Computed values

| compound | case | theory | remark | result |
|---|---|---|---|---|
| (100) germanium with a 2×1 dimer reconstruction and every dimer atom singly Br-terminated | etch step (*Ge)2GeBr2 + HCl(g) → (*Ge)GeBr2Cl + *GeH (HCl breaking the Ge-Ge back bond; once the site has reacted with 1 Br2), A_cell = 1.28 nm² | r2SCAN+rVV10 | includes the strain of a crowded layer; one ligand starts as a bridge to another atom; other bonds change too | zero-point correction to the activation barrier (from an intermediate) 0.00 eV; zero-point correction to the transition-state energy (relative to the separated reactants) -0.01 eV; zero-point correction to the reaction energy (from the separated reactants to the product) 0.05 eV |
| low-cristobalite SiO₂(101) with 4.9 single silanol groups per square nanometre | reaction O-Ni(acac)* + H2O → O-Ni(OH)* + Hacac (co-reactant's ligand exchange; following O-H* + Ni(acac)2 → O-Ni(acac)* + Hacac; the grafted Ni is bonded to one O and one OH of the surface), in-plane supercell area 1.63 nm² | r2SCAN+rVV10 | the saddle may be that of another motion | zero-point correction to the activation barrier (from the adsorbed state) -0.09 eV; zero-point correction to the transition-state energy (relative to the separated reactants) 0.03 eV |